Simulation summary

We ran MACE-MPA-0 (machine-learned potential) on Mg2CdZn3Se6 (space group P3m1) and found that its formation energy from the elements is -0.69 eV/atom. We ran vdW-DF2 on hexagonal NiNbP2 (space group P63/mmc, hexagonal) and found that its formation energy from the elements is -0.55 eV/atom. When orthorhombic NbV2Si6 (space group C222, orthorhombic) is calculated with RPA@r2SCAN, the formation energy from the elements is -0.41 eV/atom. We ran PET-OMAD-S (machine-learned potential) on tetragonal Ca2ZnY (space group P4mm, tetragonal) and found that its formation energy from the elements is -0.12 eV/atom. When orthorhombic HfZrC (space group Pmn21, orthorhombic) is calculated with HSE06, the formation energy from the elements is -0.70 eV/atom. We ran r2SCAN on hexagonal Y3PtZn3Si2 (space group P-62m, hexagonal) and found that its formation energy from the elements is -0.84 eV/atom. We ran LDA on CdTlF6 (space group P-1) and found that its formation energy from the elements is -1.78 eV/atom. When hexagonal Hf5TiS6 (space group P-62m, hexagonal) is calculated with SCAN (remark: doubtful: it includes the strain energy of another functional's geometry), the formation energy from the elements is -1.67 eV/atom.